Calculated properties

Task: estimate the RPBE//rev-vdW-DF2 result for the step MoO2Br2* + H* → MoO2Br* + HBr* on the Si-terminated (112) facet of the tetragonal phase of MoSi2.
Answer: activation barrier from reactants adsorbed at infinite separation 1.15 eV

Task: estimate the PBEsol ΔSCF on r2SCAN+rVV10 geometries result for a surface Zn atom (bonded to 3 O, and to S of the adsorbate; 1.1 Å below the adsorbate-free surface's top heavy atom) beside reacted H2S (split into SH (on Zn) and H (on O)) on hydroxylated wz-ZnO(0001) (5.6 μ-OH nm⁻²) (coverage 0.92 per nm²) (remark: its lab check passed, but had no case like this; the slab has an unscreened polarization field; the slab's own field lowers the top's lines by roughly 0.2 eV against the substrate's; other products may be lower).
Answer: Zn 2p3/2 core-level shift with respect to the substrate line 0.35 eV

Q: What does LDA give for Sc-Mo co-doped m-ZrO2 (P21/c), 6.25 cat% Sc and 3.12 cat% Mo (stress-free, one quasi-random Zr29Sc2MoO64 cell) (remark: not checked against measurements)?
A: The direction-averaged optical permittivity is 5.43.

Task: estimate the r2SCAN with semicore states result for an O atom (bonded to 1 In and 2 Ga at 1.89 to 2.21 Å) in amorphous In-Ga oxide (In:Ga = 1:1) (defect-free, quenched sample 3) (remark: such values missed their lab check; a learned potential made the glass).
Answer: NQCC C_Q for ¹⁷O 2.98 MHz

Task: estimate the rev-vdW-DF2 result for SiH2OC(CH3)(CHC(CH3)(O))(ads) → SiHOC(CH3)(CHC(CH3)(O))(ads) + H(ads) on Cu(111).
Answer: Si-H bond length in the transition state (breaking bond) 2.10 Å, transition-state imaginary-mode wavenumber with immobile slab atoms, sign dropped 581 cm⁻¹, net QTAIM charge on the adsorbate in the transition state -0.18 e and ZPE difference between transition state and initial state -0.08 eV

Q: What does PBEsol with a finer k-mesh on r2SCAN+rVV10 geometries give for a shorted capacitor of polar (Pca21) Hf0.5Zr0.5O2 (111) between Al(111) electrodes (6 cation planes thick, ordered alloy, fcc Al strained to fit the film, abrupt single-domain model, polarization counted from cubic fluorite) (remark: the same calculation in r2SCAN+rVV10 missed its lab check; includes any change in the interface's bonding)?
A: The change in the interfacial barrier E_C − E_F on ferroelectric switching (P away from minus toward the electrode) is -0.09 eV.

Q: What does PBEsol give for rutile TiO2 with 2 Y_Ti and 1 V_O per 8-f.u. cell (lowest arrangement found, (110) film at +2% biaxial strain, space group Imm2, the ideal rutile cell's axes a ≤ b, single domain at 0 K and fixed strain) (remark: the same calculation in r2SCAN+rVV10 missed its lab check; for one orientation of the dopants; undoped rutile TiO2 comes out much too soft)?
A: The minimum principal static relative permittivity is 14.3, the intermediate principal static dielectric constant is 61.2 and the largest eigenvalue of the static dielectric tensor is 100.

Q: What does RPBE//r2SCAN+rVV10 give for a neutral P atom on Si's site in clean Si(001)-(2×1) with a top layer of P (2.36 nm² cell) (remark: r2SCAN+rVV10 missed its lab check)?
A: The segregation energy from the ninth to the second atomic layer, negative if favourable is 0.26 eV, the segregation energy from layer 9 to layer 3 (between dimer rows), negative if favorable is 0.29 eV, the layer-9-to-layer-3 segregation energy, beneath-dimer-row position, negative values favour segregation is -0.31 eV, the ΔE_seg (L9 → L4, trough site between dimer rows), <0 favourable is 0.25 eV, the segregation energy from the ninth to the fourth atomic layer (under a dimer row), negative if favourable is -0.12 eV and the E_seg, 9th → 6th layer (negative if favorable) is 0.08 eV.

Task: estimate the HSE06 ΔSCF on r2SCAN geometries result for F on O's site next to N on O's site in alpha-Al2O3 (space group R-3c) (charge 0, atom: Al with 4 O at 1.80 to 2.00 Å, 1 N at 1.88 Å and 1 F at 2.26 Å, 1.9 Å from the defect) (remark: such values missed their lab check, which had only other elements).
Answer: binding-energy shift of the Al 2p photoemission peak from its position in the defect-free material -0.43 eV

Q: What does optB88-vdW//r2SCAN+rVV10 give for the reaction [C4H9S]* + MoO2Cl2 → Cl* + [C4H9S]MoO2Cl at a full inhibitor layer of butanethiol (bound by BuSH → C4H9S* + H*; 0.7 per nm²) on dehydrated amorphous SiO2 with 1.4 free OH groups per nm² and strained, exposed Si atoms (1.45 nm² cell) (remark: not checked against measurements; one patch of a glass that a learned potential made; the slab has a lower form)?
A: The apparent activation energy relative to the separated reactants is 0.27 eV, the activation energy from the adsorbed state is 1.01 eV, the final-state energy with products adsorbed, relative to reactants at infinite separation is -0.68 eV and the reaction energy to the fully separated products, referenced to the separated reactants is 0.33 eV.

Q: What does optB88-vdW//r2SCAN+rVV10 give for HfCl4 adsorbed on a full inhibitor layer of aniline (bound by aniline + OH* → C6H6N* + H2O; 2.3 per nm²) on hydroxylated monoclinic ZrO2(-111), with 4.5 bridging OH per nm² (1.33 nm² cell) (remark: not checked against measurements; includes a rearrangement of the surface)?
A: The energy of molecular adsorption, with negative values meaning bound is -1.47 eV.

Task: estimate the ωB97M-V//r2SCAN+rVV10 result for the reaction C3H8(g) → CH(CH3)2* + H* (dissociative adsorption; CH(CH3)2 goes to the Si atom and H to the C atom) at an atom of a step's edge and a top atom bonded to it (bare Si and bare C) on otherwise H-terminated 4H-SiC(000-1) with bilayer steps (2.62 nm² cell) (remark: r2SCAN+rVV10 missed its lab check on barriers).
Answer: activation barrier relative to the adsorbed state 1.73 eV, TS energy vs. separated reactants 1.27 eV, reverse barrier height E_b,rev 3.71 eV and overall barrier height, largest energy difference between any state and a later, higher one 1.73 eV